compound	space group	functional	remark	result
Pt3Au2	R-3m	MACE-MPA-0 (machine-learned potential)	-	stiffness matrix element C44 28.56 GPa; ν_H 0.402; isotropic aggregate V_P 3.650 km/s; transverse acoustic velocity v_T in polycrystalline form 1.478 km/s; Θ_D (elastic) 195.7 K
Hf3CB2	#139	SevenNet-l3i5 (machine-learned potential)	-	stiffness matrix element C44 78.09 GPa; ν_H 0.255; isotropic aggregate V_P 5.699 km/s; transverse acoustic velocity v_T in polycrystalline form 3.270 km/s; Θ_D (elastic) 453.1 K
lanthanum zirconium silicide (LaZrSi)	#129	PET-OMAD-S (machine-learned potential)	-	stiffness matrix element C44 24.95 GPa; ν_H 0.268; isotropic aggregate V_P 4.476 km/s; transverse acoustic velocity v_T in polycrystalline form 2.522 km/s; Θ_D (elastic) 289.1 K
Ta-Au-Cu compound TaAu2Cu	#123	EAM (force field)	doubtful: it relaxed to a cell whose proportions differ from the given one's by over 8%	stiffness matrix element C44 61.15 GPa; ν_H 0.423; isotropic aggregate V_P 3.049 km/s; transverse acoustic velocity v_T in polycrystalline form 1.115 km/s; Θ_D (elastic) 148.3 K
hafnium zirconium fluoride (HfZr3F8)	#160	SevenNet-0+D3(BJ) (machine-learned potential)	-	stiffness matrix element C44 24.90 GPa; ν_H 0.340
Ca-Zn-Cu compound CaZnCu	#129	MACE-MPA-0 (machine-learned potential)	-	stiffness matrix element C44 26.11 GPa; ν_H 0.303; isotropic aggregate V_P 3.753 km/s; transverse acoustic velocity v_T in polycrystalline form 1.995 km/s; Θ_D (elastic) 240.2 K
hafnium manganese oxide (Hf3MnO)	#221	DFT-HSE06	-	stiffness matrix element C44 84.31 GPa; maximum spin magnetic moment on a single atom 4.261 μ_B; ν_H 0.255; isotropic aggregate V_P 4.691 km/s; transverse acoustic velocity v_T in polycrystalline form 2.692 km/s; Θ_D (elastic) 345.3 K
Ga2Al2BAs5	#160	PET-OMat-S+D3(BJ) (machine-learned potential)	-	stiffness matrix element C44 37.79 GPa; ν_H 0.266; H_V (empirical estimate) 6.527 GPa; isotropic aggregate V_P 5.439 km/s; transverse acoustic velocity v_T in polycrystalline form 3.073 km/s; Θ_D (elastic) 368.8 K
La-Ni-Ga compound La2Ni3Ga	#187	SevenNet-l3i5 (machine-learned potential)	-	stiffness matrix element C44 14.38 GPa; ν_H 0.449; isotropic aggregate V_P 3.651 km/s; transverse acoustic velocity v_T in polycrystalline form 1.116 km/s; Θ_D (elastic) 138.9 K
Ba2SrBr6	P-62m	PET-MAD-S 1.6 (machine-learned potential)	-	stiffness matrix element C44 17.22 GPa; ν_H 0.305; isotropic aggregate V_P 3.260 km/s; transverse acoustic velocity v_T in polycrystalline form 1.728 km/s; Θ_D (elastic) 180.0 K
Ti-Cu-Al compound Ti2CuAl	#123	EAM (force field)	doubtful: it relaxed to a cell whose proportions differ from the given one's by over 8%	stiffness matrix element C44 58.33 GPa; ν_H 0.340; isotropic aggregate V_P 5.616 km/s; transverse acoustic velocity v_T in polycrystalline form 2.765 km/s; Θ_D (elastic) 366.3 K
rubidium lanthanum oxide (RbLaO2)	#166	PET-OMAD-S (machine-learned potential)	-	stiffness matrix element C44 36.94 GPa; ν_H 0.224; isotropic aggregate V_P 5.518 km/s; transverse acoustic velocity v_T in polycrystalline form 3.292 km/s; Θ_D (elastic) 405.1 K
In5P2AsSb2	I-4m2	PET-MAD-S 1.6 (machine-learned potential)	-	stiffness matrix element C44 32.65 GPa; ν_H 0.301; H_V (empirical estimate) 3.719 GPa; isotropic aggregate V_P 4.027 km/s; transverse acoustic velocity v_T in polycrystalline form 2.149 km/s; Θ_D (elastic) 230.7 K
Hf-Nb-Ag compound HfNbAg	#129	PET-OMat-S (machine-learned potential)	-	stiffness matrix element C44 49.82 GPa; ν_H 0.333; isotropic aggregate V_P 4.123 km/s; transverse acoustic velocity v_T in polycrystalline form 2.065 km/s; Θ_D (elastic) 257.7 K
Na3H2F	#164	PET-MAD-S 1.6 (machine-learned potential)	-	stiffness matrix element C44 25.05 GPa; ν_H 0.154; isotropic aggregate V_P 5.656 km/s; transverse acoustic velocity v_T in polycrystalline form 3.616 km/s; Θ_D (elastic) 503.6 K
strontium gallium phosphide (SrGa2P2)	#166	DFT-PBEsol	-	stiffness matrix element C44 48.04 GPa; ν_H 0.216; isotropic aggregate V_P 5.374 km/s; transverse acoustic velocity v_T in polycrystalline form 3.235 km/s; Θ_D (elastic) 380.6 K
B3N2P	#119	PET-OMat-S (machine-learned potential)	-	stiffness matrix element C44 238.6 GPa; ν_H 0.178; H_V (empirical estimate) 31.55 GPa; isotropic aggregate V_P 12.73 km/s; transverse acoustic velocity v_T in polycrystalline form 7.969 km/s; Θ_D (elastic) 1324 K
Ca4AsSe2Cl	I4/mmm	DFT (LDA)	-	stiffness matrix element C44 26.93 GPa; highest Gamma-point phonon wavenumber of the calculated cell 229.9 1/cm; ν_H 0.220; isotropic aggregate V_P 5.169 km/s; transverse acoustic velocity v_T in polycrystalline form 3.097 km/s; Θ_D (elastic) 351.4 K
Hg2Cd3S2Te3	#160	Stillinger-Weber (force field)	-	stiffness matrix element C44 19.68 GPa; ν_H 0.311; isotropic aggregate V_P 3.429 km/s; transverse acoustic velocity v_T in polycrystalline form 1.794 km/s; Θ_D (elastic) 192.3 K
scheelite-type KTcO4	#88	PET-OMAD-S (machine-learned potential)	-	stiffness matrix element C44 11.89 GPa; ν_H 0.291; isotropic aggregate V_P 3.315 km/s; transverse acoustic velocity v_T in polycrystalline form 1.799 km/s; Θ_D (elastic) 233.1 K
Au-Ag-In compound Au3Ag2In	#187	PET-OMAD-S (machine-learned potential)	-	stiffness matrix element C44 34.75 GPa; ν_H 0.411; isotropic aggregate V_P 3.183 km/s; transverse acoustic velocity v_T in polycrystalline form 1.236 km/s; Θ_D (elastic) 160.1 K
GaPO4	I-4	PET-OMAD-S (machine-learned potential)	-	stiffness matrix element C44 27.82 GPa; ν_H 0.157; isotropic aggregate V_P 4.213 km/s; transverse acoustic velocity v_T in polycrystalline form 2.688 km/s; Θ_D (elastic) 355.8 K
BaLaNO	#160	AM05	-	stiffness matrix element C44 16.09 GPa
YSc2AlN4	R3m	PET-OMAD-S (machine-learned potential)	-	stiffness matrix element C44 121.5 GPa; ν_H 0.234; isotropic aggregate V_P 8.664 km/s; transverse acoustic velocity v_T in polycrystalline form 5.109 km/s; Θ_D (elastic) 753.5 K
Sc-Nb-Mn compound ScNb2Mn3	#123	PET-OMat-S (machine-learned potential)	-	stiffness matrix element C44 45.12 GPa; ν_H 0.313; isotropic aggregate V_P 5.596 km/s; transverse acoustic velocity v_T in polycrystalline form 2.917 km/s; Θ_D (elastic) 394.8 K
YRu2GeSi	#107	MACE-MPA-0 (machine-learned potential)	-	stiffness matrix element C44 50.03 GPa; ν_H 0.283; isotropic aggregate V_P 5.318 km/s; transverse acoustic velocity v_T in polycrystalline form 2.928 km/s; Θ_D (elastic) 373.4 K
manganese phosphide (Mn2P)	#129	SevenNet-l3i5 (machine-learned potential)	not the ground state	stiffness matrix element C44 57.51 GPa; ν_H 0.333
Ca-Mg-Al compound CaMgAl	#189	PET-OMat-S (machine-learned potential)	-	stiffness matrix element C44 37.25 GPa; ν_H 0.314; isotropic aggregate V_P 5.345 km/s; transverse acoustic velocity v_T in polycrystalline form 2.785 km/s; Θ_D (elastic) 314.1 K
hafnium zirconium vanadium nitride (HfZr2VN4)	#187	PET-MAD-S 1.6 (machine-learned potential)	-	stiffness matrix element C44 143.0 GPa; ν_H 0.218; isotropic aggregate V_P 7.303 km/s; transverse acoustic velocity v_T in polycrystalline form 4.383 km/s; Θ_D (elastic) 649.1 K
In3Ga2AsSb4	#160	PET-MAD-S 1.6 (machine-learned potential)	-	stiffness matrix element C44 21.54 GPa; ν_H 0.276; H_V (empirical estimate) 3.691 GPa; isotropic aggregate V_P 3.769 km/s; transverse acoustic velocity v_T in polycrystalline form 2.096 km/s; Θ_D (elastic) 220.7 K
rubidium sodium zinc phosphide (RbNaZn2P2)	#164	SevenNet-0 (machine-learned potential)	-	stiffness matrix element C44 11.73 GPa; ν_H 0.290; isotropic aggregate V_P 4.162 km/s; transverse acoustic velocity v_T in polycrystalline form 2.264 km/s; Θ_D (elastic) 261.2 K
lithium copper bismuth sulfide (LiCu2BiS4)	#121	PET-MAD-S 1.6 (machine-learned potential)	-	stiffness matrix element C44 19.25 GPa; highest Gamma-point phonon wavenumber of the calculated cell 386.1 1/cm; formation energy referenced to the I-42m phases of Cu3BiS4 and Li3BiS4 -3.504 meV/atom; ν_H 0.351; isotropic aggregate V_P 4.053 km/s; transverse acoustic velocity v_T in polycrystalline form 1.943 km/s